Computed values

HSE06 on r2SCAN geometries gives an H atom (of a hydroxyl; nearest O at 1.014 and 1.57 Å; its O has Ga at 1.87 Å (which has 4 O), Ga at 1.88 Å (4 O)) at interstitial H (charge +1; as a hydroxyl; nearest metals Ga at 2.3 Å, Ga at 2.4 Å, Ga at 2.7 Å, Ga at 2.8 Å and In at 2.9 Å) in amorphous In-Ga-O with In:Ga = 1:1 (remark: such values missed their lab check, which had only other elements; a learned potential made the glass) a C_Q (e²qQ/h) of ²H of 0.162 MHz and an EFG tensor asymmetry of 0.18. r2SCAN meta-GGA predicts that an H atom (neighbours Zn at 1.59 Å (which has 3 O), Zn at 1.88 Å (3 O), In at 2.17 Å (5 O); nearest O at 2.43 and 2.53 Å) at interstitial H (charge -1; as H on metal; nearest metals Zn at 1.6 Å, Zn at 1.9 Å, In at 2.2 Å, Zn at 3.0 Å and In at 3.4 Å) in amorphous In-Zn-O with In:Zn = 1:2 (remark: such values missed their lab check, which had only other elements; a learned potential made the glass; usually not the lowest form at this charge; the sign means little, as η is near 1) has a C_Q (e²qQ/h) of ²H of -0.048 MHz and an EFG tensor asymmetry of 0.91. r2SCAN meta-GGA gives an H atom (of a hydroxyl; nearest O at 1.003 and 1.60 Å; its O has Ga at 1.93 Å (which has 4 O), Ga at 1.98 Å (5 O)) at interstitial H (charge +1; as a hydroxyl; nearest metals Ga at 2.3 Å, Ga at 2.4 Å, Ga at 2.7 Å, Ga at 3.0 Å and Ga at 3.0 Å) in amorphous indium gallium zinc oxide with an atomic ratio of In:Ga:Zn = 1:4:1 (remark: such values missed their lab check, which had only other elements; a learned potential made the glass) a C_Q (e²qQ/h) of ²H of 0.185 MHz and an EFG tensor asymmetry of 0.10. HSE06 on r2SCAN geometries gives an H atom (neighbours In at 1.90 Å (which has 5 O), In at 2.38 Å (5 O); nearest O at 2.44 and 2.46 Å; H at 1.48 Å) at two interstitial H from a split H2 (charge 0; as one H on metal and a hydroxyl; the metals nearest to either H are In at 1.9 Å, In at 2.4 Å, Ga at 2.4 Å, In at 2.5 Å and In at 2.9 Å) in amorphous In-Ga-O with In:Ga = 3:1 (remark: such values missed their lab check, which had only other elements; a learned potential made the glass) a C_Q (e²qQ/h) of ²H of 0.035 MHz and an EFG tensor asymmetry of 0.52. LAK on r2SCAN geometries predicts that an H atom (neighbours Zn at 1.76 Å (which has 4 O), Zn at 1.77 Å (4 O); nearest O at 2.50 and 2.52 Å) at interstitial H (charge -1; as H on metal; nearest metals Zn at 1.8 Å, Zn at 1.8 Å, Zn at 2.5 Å, Zn at 2.7 Å and In at 3.0 Å) in amorphous indium gallium zinc oxide with an atomic ratio of In:Ga:Zn = 1:1:2 (remark: such values missed their lab check, which had only other elements; a learned potential made the glass; usually not the lowest form at this charge) has a C_Q (e²qQ/h) of ²H of -0.032 MHz and an EFG tensor asymmetry of 0.76. LAK on r2SCAN geometries predicts that an H atom (neighbours Ga at 1.61 Å (which has 4 O), Ga at 2.03 Å (3 O); nearest O at 2.47 and 2.53 Å; H at 2.19 Å) at an O vacancy holding two H (charge 0; as two H on metals; the missing O was bonded to 2 Ga and 1 Zn; nearest metals Ga at 1.8 Å, Ga at 1.9 Å, Zn at 2.4 Å, Zn at 2.6 Å and Ga at 3.4 Å) in amorphous Ga-Zn oxide (Ga:Zn = 1:1) (remark: such values missed their lab check, which had only other elements; a learned potential made the glass; includes a lasting rearrangement of the glass) has a C_Q (e²qQ/h) of ²H of 0.083 MHz and an EFG tensor asymmetry of 0.15. r2SCAN meta-GGA gives an H atom (neighbours Zn at 1.64 Å (which has 3 O), Zn at 1.67 Å (4 O); nearest O at 2.63 and 2.77 Å) at interstitial H (charge -1; as H on metal; nearest metals Zn at 1.6 Å, Zn at 1.7 Å, Ga at 3.0 Å, Ga at 3.1 Å and Zn at 3.6 Å) in amorphous indium gallium zinc oxide with an atomic ratio of In:Ga:Zn = 1:1:4 (remark: such values missed their lab check, which had only other elements; a learned potential made the glass; usually not the lowest form at this charge) a C_Q (e²qQ/h) of ²H of 0.071 MHz and an EFG tensor asymmetry of 0.35. r2SCAN meta-GGA gives an H atom (neighbours In at 1.89 Å (which has 4 O), In at 2.02 Å (5 O); nearest O at 2.63 and 2.65 Å; H at 2.17 Å) at two interstitial H from a split H2 (charge 0; as one H on metal and a hydroxyl; the metals nearest to either H are In at 1.9 Å, In at 2.0 Å, In at 2.5 Å, In at 2.6 Å and In at 2.7 Å) in amorphous indium gallium zinc oxide with an atomic ratio of In:Ga:Zn = 10:1:1 (remark: such values missed their lab check, which had only other elements; a learned potential made the glass) a C_Q (e²qQ/h) of ²H of 0.055 MHz and an EFG tensor asymmetry of 0.12. r2SCAN meta-GGA gives an H atom (neighbours Ga at 1.71 Å (which has 5 O), Ga at 1.82 Å (4 O); nearest O at 2.40 and 2.58 Å) at an O vacancy holding two H (charge 0; as two H on metals; the missing O was bonded to 3 Ga; nearest metals Ga at 1.7 Å, Ga at 1.9 Å, Ga at 2.1 Å, Zn at 2.9 Å and Ga at 3.0 Å) in amorphous Ga-Zn-O with Ga:Zn = 5:1 (remark: such values missed their lab check, which had only other elements; a learned potential made the glass; the sign means little, as η is near 1) a C_Q (e²qQ/h) of ²H of -0.036 MHz and an EFG tensor asymmetry of 0.94. LAK on r2SCAN geometries predicts that an H atom (neighbours Ga at 1.55 Å (which has 3 O); nearest O at 2.48 and 2.62 Å) at an O vacancy holding two H (charge 0; as two H on metals; the missing O was bonded to 2 Ga and 1 Zn; nearest metals Ga at 1.7 Å, Ga at 1.9 Å, Zn at 2.0 Å, Zn at 3.0 Å and Ga at 3.1 Å) in amorphous Ga-Zn-O with Ga:Zn = 2:1 (remark: such values missed their lab check, which had only other elements; a learned potential made the glass) has a C_Q (e²qQ/h) of ²H of 0.079 MHz and an EFG tensor asymmetry of 0.19. LAK on r2SCAN geometries predicts that an H atom (of a hydroxyl; nearest O at 0.983 and 1.84 Å; its O has In at 2.29 Å (which has 6 O), In at 2.38 Å (5 O), In at 2.41 Å (6 O)) at interstitial H (charge -1; as a hydroxyl; nearest metals Ga at 2.3 Å, In at 2.8 Å, In at 2.8 Å, In at 2.9 Å and Ga at 2.9 Å) in amorphous In-Ga-Zn oxide (In:Ga:Zn = 2:3:1) (remark: such values missed their lab check, which had only other elements; a learned potential made the glass; metals trap two of the electrons, and in HSE06 such forms are almost never as stable as charge +1; includes a lasting rearrangement of the glass) has a C_Q (e²qQ/h) of ²H of 0.234 MHz and an EFG tensor asymmetry of 0.04. r2SCAN meta-GGA predicts that an H atom (neighbours In at 1.86 Å (which has 5 O); nearest O at 2.40 and 2.54 Å) at interstitial H (charge -1; as H on metal; nearest metals In at 1.9 Å, In at 2.5 Å, In at 2.5 Å, Zn at 2.5 Å and Ga at 2.7 Å) in amorphous indium gallium zinc oxide with an atomic ratio of In:Ga:Zn = 2:1:3 (remark: such values missed their lab check, which had only other elements; a learned potential made the glass; usually not the lowest form at this charge) has a C_Q (e²qQ/h) of ²H of 0.034 MHz and an EFG tensor asymmetry of 0.29. HSE06 on r2SCAN geometries predicts that an H atom (of a hydroxyl; nearest O at 1.023 and 1.56 Å; its O has Ga at 1.98 Å (which has 4 O), Zn at 2.05 Å (4 O), In at 2.23 Å (6 O)) at interstitial H (charge +1; as a hydroxyl; nearest metals Zn at 2.4 Å, Ga at 2.5 Å, In at 2.6 Å, In at 2.8 Å and In at 2.9 Å) in amorphous indium gallium zinc oxide with an atomic ratio of In:Ga:Zn = 4:1:1 (remark: such values missed their lab check, which had only other elements; a learned potential made the glass) has a C_Q (e²qQ/h) of ²H of 0.143 MHz and an EFG tensor asymmetry of 0.07. HSE06 on r2SCAN geometries predicts that an H atom (of a hydroxyl; nearest O at 0.971 and 2.04 Å; its O has In at 2.24 Å (which has 5 O), In at 2.33 Å (6 O), In at 2.34 Å (6 O)) at interstitial H (charge -1; as a hydroxyl; nearest metals In at 2.5 Å, In at 2.6 Å, In at 2.6 Å, In at 2.7 Å and In at 3.0 Å) in amorphous In2O3 (remark: such values missed their lab check, which had only other elements; a learned potential made the glass; it may ionize in a larger cell; metals trap two of the electrons, and in HSE06 such forms are almost never as stable as charge +1; includes a lasting rearrangement of the glass) has a C_Q (e²qQ/h) of ²H of 0.286 MHz and an EFG tensor asymmetry of 0.03. HSE06 on r2SCAN geometries predicts that an H atom (neighbours Zn at 1.80 Å (which has 3 O), In at 1.80 Å (4 O); nearest O at 2.58 and 2.69 Å; H at 2.05 Å) at an O vacancy holding two H (charge 0; as two H on metals; the missing O was bonded to 1 In, 1 Ga and 1 Zn; nearest metals Zn at 1.8 Å, Ga at 2.1 Å, In at 2.6 Å, Ga at 3.1 Å and Ga at 3.2 Å) in amorphous indium gallium zinc oxide with an atomic ratio of In:Ga:Zn = 1:2:1 (remark: such values missed their lab check, which had only other elements; a learned potential made the glass) has a C_Q (e²qQ/h) of ²H of 0.072 MHz and an EFG tensor asymmetry of 0.17. r2SCAN meta-GGA gives an H atom (neighbours Zn at 1.69 Å (which has 2 O), Zn at 1.82 Å (3 O); nearest O at 2.54 and 2.58 Å) at an O vacancy with one H 2.2 Å away (charge -1; as H on metal; the missing O was bonded to 1 In, 1 Ga and 2 Zn; the metals nearest to the vacant site are Zn at 1.4 Å, Ga at 1.5 Å, Zn at 2.0 Å, In at 2.4 Å and Zn at 3.4 Å) in amorphous indium gallium zinc oxide with an atomic ratio of In:Ga:Zn = 4:2:3 (remark: such values missed their lab check, which had only other elements; a learned potential made the glass; it may ionize in a larger cell; metals trap two of the electrons, and in HSE06 such forms are almost never as stable as charge +1; the sign means little, as η is near 1) a C_Q (e²qQ/h) of ²H of 0.030 MHz and an EFG tensor asymmetry of 0.92. LAK on r2SCAN geometries gives an H atom (of a hydroxyl; nearest O at 0.968 and 2.08 Å; its O has Ga at 1.86 Å (which has 4 O), Ga at 1.97 Å (5 O)) at interstitial H (charge -1; as a hydroxyl; nearest metals Ga at 2.4 Å, Ga at 2.4 Å, Ga at 2.9 Å, Ga at 3.3 Å and Ga at 3.4 Å) in Ga2O3 with an amorphous structure (remark: such values missed their lab check, which had only other elements; a learned potential made the glass; metals trap two of the electrons; includes a lasting rearrangement of the glass) a C_Q (e²qQ/h) of ²H of 0.286 MHz and an EFG tensor asymmetry of 0.08. LAK on r2SCAN geometries gives an H atom (of a hydroxyl; nearest O at 0.998 and 1.75 Å; its O has In at 2.18 Å (which has 6 O), In at 2.23 Å (5 O), In at 2.32 Å (5 O)) at interstitial H (charge +1; as a hydroxyl; nearest metals In at 2.6 Å, Ga at 2.7 Å, In at 2.7 Å, In at 2.9 Å and In at 3.0 Å) in amorphous indium gallium zinc oxide with an atomic ratio of In:Ga:Zn = 3:1:1 (remark: such values missed their lab check, which had only other elements; a learned potential made the glass) a C_Q (e²qQ/h) of ²H of 0.199 MHz and an EFG tensor asymmetry of 0.04. HSE06 on r2SCAN geometries predicts that an H atom (neighbours Zn at 1.61 Å (which has 2 O), Zn at 1.65 Å (3 O); nearest O at 2.50 and 2.52 Å) at an O vacancy holding one H (charge -1; as H on metal; the missing O was bonded to 2 In and 2 Zn; nearest metals Zn at 1.8 Å, Zn at 2.0 Å, In at 2.1 Å, In at 2.6 Å and Zn at 3.8 Å) in amorphous InGaZnO4 (remark: such values missed their lab check, which had only other elements; a learned potential made the glass; it may ionize in a larger cell; metals trap two of the electrons, and in HSE06 such forms are almost never as stable as charge +1) has a C_Q (e²qQ/h) of ²H of 0.094 MHz and an EFG tensor asymmetry of 0.12. LAK on r2SCAN geometries gives an H atom (of a hydroxyl; nearest O at 0.979 and 2.14 Å; its O has Ga at 1.90 Å (which has 4 O), Ga at 1.94 Å (4 O)) at interstitial H (charge +1; as a hydroxyl; nearest metals Ga at 2.4 Å, Ga at 2.4 Å, Ga at 3.0 Å, Ga at 3.1 Å and In at 3.4 Å) in amorphous In-Ga oxide (In:Ga = 1:2) (remark: such values missed their lab check, which had only other elements; a learned potential made the glass) a C_Q (e²qQ/h) of ²H of 0.254 MHz and an EFG tensor asymmetry of 0.13. HSE06 on r2SCAN geometries predicts that an H atom (neighbours Zn at 1.62 Å (which has 3 O), Zn at 1.86 Å (4 O); nearest O at 2.32 and 2.71 Å) at an O vacancy with one H 3.6 Å away (charge -1; as H on metal; the missing O was bonded to 4 Zn; the metals nearest to the vacant site are Zn at 1.6 Å, In at 1.6 Å, Zn at 1.9 Å, Zn at 3.3 Å and Zn at 3.5 Å) in amorphous In-Ga-Zn oxide (In:Ga:Zn = 1:3:6) (remark: such values missed their lab check, which had only other elements; a learned potential made the glass; metals trap two of the electrons, and in HSE06 such forms are almost never as stable as charge +1) has a C_Q (e²qQ/h) of ²H of 0.064 MHz and an EFG tensor asymmetry of 0.38. r2SCAN meta-GGA predicts that an H atom (neighbours In at 1.94 Å (which has 5 O), In at 1.97 Å (5 O); nearest O at 2.60 and 2.70 Å) at an O vacancy holding two H (charge +2; as one H on metal and a hydroxyl; the missing O was bonded to 4 In; nearest metals In at 2.1 Å, In at 2.2 Å, In at 2.5 Å, In at 2.6 Å and Ga at 3.6 Å) in amorphous In-Ga-O with In:Ga = 2:1 (remark: such values missed their lab check, which had only other elements; a learned potential made the glass) has a C_Q (e²qQ/h) of ²H of -0.031 MHz and an EFG tensor asymmetry of 0.86. HSE06 on r2SCAN geometries gives an H atom (of a hydroxyl; nearest O at 0.990 and 1.70 Å; its O has Zn at 2.00 Å (which has 3 O), Zn at 2.10 Å (4 O), Zn at 2.20 Å (5 O)) at interstitial H (charge -1; as a hydroxyl; nearest metals Zn at 2.3 Å, Zn at 2.4 Å, Zn at 2.6 Å, Ga at 2.6 Å and Zn at 2.6 Å) in amorphous Ga-Zn-O with Ga:Zn = 1:5 (remark: such values missed their lab check, which had only other elements; a learned potential made the glass; metals trap two of the electrons, and in HSE06 such forms are almost never as stable as charge +1; includes a lasting rearrangement of the glass) a C_Q (e²qQ/h) of ²H of 0.216 MHz and an EFG tensor asymmetry of 0.02. r2SCAN meta-GGA gives an H atom (neighbours Ga at 1.63 Å (which has 3 O), In at 2.14 Å (5 O); nearest O at 2.59 and 2.60 Å) at an O vacancy holding one H (charge +1; as H on metal; the missing O was bonded to 1 In and 2 Ga; nearest metals Ga at 1.7 Å, Ga at 2.2 Å, In at 2.3 Å, In at 3.0 Å and Zn at 3.4 Å) in amorphous In-Ga-Zn oxide (In:Ga:Zn = 2:1:1) (remark: such values missed their lab check, which had only other elements; a learned potential made the glass) a C_Q (e²qQ/h) of ²H of 0.073 MHz and an EFG tensor asymmetry of 0.17. HSE06 on r2SCAN geometries predicts that an H atom (neighbours Ga at 1.79 Å (which has 4 O), In at 2.02 Å (5 O); nearest O at 2.49 and 2.56 Å) at an O vacancy holding one H (charge +1; as H on metal; the missing O was bonded to 1 In, 1 Ga and 1 Zn; nearest metals Ga at 1.8 Å, In at 2.1 Å, Zn at 2.3 Å, Ga at 3.1 Å and In at 3.7 Å) in amorphous indium gallium zinc oxide with an atomic ratio of In:Ga:Zn = 3:2:1 (remark: such values missed their lab check, which had only other elements; a learned potential made the glass) has a C_Q (e²qQ/h) of ²H of 0.038 MHz and an EFG tensor asymmetry of 0.73.